{"formula": "gas-phase dissociative electron attachment e⁻ + V(O)Me3 → V(O)Me2⁻ + CH3", "xc": "CCSD(T)//ωB97X-D3(BJ)", "remark": "not checked against measurements; some of this molecule's thresholds have a large triples correction", "thermochemical threshold energy at 0 K [eV]": 1.12}
{"formula": "the gas-phase dissociative ionization e⁻ + GaMe(vinyl) → GaMe⁺ + C2H3 + 2 e⁻", "xc": "r²SCAN-D4//ωB97X-D3(BJ)", "remark": "not checked against measurements", "thermochemical threshold energy at 0 K [eV]": 9.48}
{"formula": "gas-phase dissociative ionization e⁻ + GaHMe → GaH + CH3⁺ + 2 e⁻", "xc": "B2GP-PLYP-D3(BJ)//ωB97X-D3(BJ)", "remark": "not checked against measurements", "thermochemical threshold energy at 0 K [eV]": 11.23}
{"formula": "gas-phase dissociative electron attachment e⁻ + SeHMe → SeMe⁻ + H", "xc": "CCSD(T)//ωB97X-D3(BJ)", "remark": "not checked against measurements", "thermochemical threshold energy at 0 K [eV]": 1.45}
{"formula": "gas-phase ion-pair formation e⁻ + SiMe(OH)2 → Si(OH)2⁺ + CH3⁻ + e⁻", "xc": "PBE0-D3(BJ)//ωB97X-D3(BJ)", "remark": "not checked against measurements", "thermochemical threshold energy at 0 K [eV]": 10.87}
{"formula": "electron-induced loss of a singly charged hydrogen cation from gas-phase GaH2F leaving neutral GaHF and 2 free electrons", "xc": "B2GP-PLYP-D3(BJ)//ωB97X-D3(BJ)", "remark": "not checked against measurements", "thermochemical threshold energy at 0 K [eV]": 16.85}
{"formula": "dipolar dissociation (DD) channel e⁻ + MoClBr2 → Br⁻ + [MoClBr]⁺ + e⁻ (gas phase)", "xc": "r²SCAN-D4//ωB97X-D3(BJ)", "remark": "not checked against measurements", "thermochemical threshold energy at 0 K [eV]": 8.52}
{"formula": "gas-phase dissociative electron attachment e⁻ + Sn(OtBu) → Sn⁻ + OtBu", "xc": "PBE0-D3(BJ)//ωB97X-D3(BJ)", "remark": "not checked against measurements", "thermochemical threshold energy at 0 K [eV]": 1.88}
{"formula": "gas-phase dissociative electron attachment e⁻ + GaBr3(SMe2) → GaBr2(SMe2) + Br⁻", "xc": "ωB97M-V//ωB97X-D3(BJ)", "remark": "not checked against measurements", "thermochemical threshold energy at 0 K [eV]": 0.45}
{"formula": "electron-induced loss of a singly charged chlorine cation from gas-phase OsO2Cl2 leaving neutral OsO2Cl and 2 free electrons", "xc": "PBE0-D3(BJ)//ωB97X-D3(BJ)", "remark": "not checked against measurements", "thermochemical threshold energy at 0 K [eV]": 15.52}
{"formula": "the gas-phase ion-pair formation e⁻ + InMe(dmae) → InMe⁻ + dmae⁺ (rearranged) + e⁻", "case": "dmae: 2-dimethylaminoethoxo", "xc": "B2GP-PLYP-D3(BJ)//ωB97X-D3(BJ)", "remark": "not checked against measurements", "thermochemical threshold energy at 0 K [eV]": 7.12}
{"formula": "gas-phase ion-pair formation e⁻ + Ga(NEtMe)3 → Ga(NEtMe)2⁻ + NEtMe⁺ (rearranged) + e⁻", "xc": "B2GP-PLYP-D3(BJ)//ωB97X-D3(BJ)", "remark": "not checked against measurements", "thermochemical threshold energy at 0 K [eV]": 6.76}
{"formula": "gas-phase dissociative electron attachment e⁻ + nOctSH → CH2CH2CH2CH2CH2CH2SH + C2H5⁻", "case": "parent molecule: 1-octanethiol", "xc": "PBE0-D3(BJ)//ωB97X-D3(BJ)", "remark": "not checked against measurements", "thermochemical threshold energy at 0 K [eV]": 3.99}
{"formula": "dipolar dissociation (DD) channel e⁻ + CHI3 → I⁻ + [CHI2]⁺ + e⁻ (gas phase)", "xc": "PBE0-D3(BJ)//ωB97X-D3(BJ)", "remark": "not checked against measurements", "thermochemical threshold energy at 0 K [eV]": 6.70}
{"formula": "gas-phase dissociative ionization e⁻ + SiMe2(iPr) → SiMe2 + iPr⁺ + 2 e⁻", "xc": "CCSD(T)//ωB97X-D3(BJ)", "remark": "not checked against measurements", "thermochemical threshold energy at 0 K [eV]": 9.78}
{"formula": "the gas-phase dissociative electron attachment e⁻ + LaBr3 → LaBr2 + Br⁻", "xc": "CCSD(T)//ωB97X-D3(BJ)", "remark": "not checked against measurements", "thermochemical threshold energy at 0 K [eV]": 1.39}
{"formula": "electron-attachment-induced NH2 loss from gas-phase SiF3(NH2) giving SiF3⁻", "xc": "ωB97M-V//ωB97X-D3(BJ)", "remark": "not checked against measurements", "thermochemical threshold energy at 0 K [eV]": 2.61}
{"formula": "the gas-phase ion-pair formation e⁻ + GeF(OH)3 → Ge(OH)3⁺ + F⁻ + e⁻", "xc": "ωB97M-V//ωB97X-D3(BJ)", "remark": "not checked against measurements", "thermochemical threshold energy at 0 K [eV]": 9.79}
{"formula": "dipolar dissociation (DD) of an isolated GaCl2(NSi2H6) molecule by electron impact to give GaCl2⁻ and isomerized NSi2H6⁺", "xc": "B2GP-PLYP-D3(BJ)//ωB97X-D3(BJ)", "remark": "not checked against measurements", "thermochemical threshold energy at 0 K [eV]": 6.73}
{"formula": "gas-phase ion-pair formation e⁻ + Ti(OEt)2 → Ti(OEt)⁺ + OEt⁻ + e⁻", "xc": "r²SCAN-D4//ωB97X-D3(BJ)", "remark": "not checked against measurements", "thermochemical threshold energy at 0 K [eV]": 9.26}
{"formula": "electron-impact ion-pair formation of Mg⁺ and H⁻ from gas-phase MgH", "xc": "r²SCAN-D4//ωB97X-D3(BJ)", "remark": "not checked against measurements", "thermochemical threshold energy at 0 K [eV]": 8.22}
{"formula": "the gas-phase dissociative ionization e⁻ + InF(NH2) → In(NH2)⁺ + F + 2 e⁻", "xc": "r²SCAN-D4//ωB97X-D3(BJ)", "remark": "not checked against measurements", "thermochemical threshold energy at 0 K [eV]": 11.20}
{"formula": "the gas-phase dissociative ionization e⁻ + Nb(O)Me2 → NbMe2⁺ + O + 2 e⁻", "xc": "r²SCAN-D4//ωB97X-D3(BJ)", "remark": "not checked against measurements", "thermochemical threshold energy at 0 K [eV]": 14.47}
{"formula": "gas-phase dissociative ionization e⁻ + Te(OH)(OMe) → Te(OMe) + OH⁺ + 2 e⁻", "xc": "CCSD(T)//ωB97X-D3(BJ)", "remark": "not checked against measurements", "thermochemical threshold energy at 0 K [eV]": 15.83}